According to PBE, Se substituting for N (next to 6 Nb) in ZrNbN2 (P-3m1) (1 in 16) has a density of states within about 0.4 eV of the Fermi level of 0.330 states/eV per atom.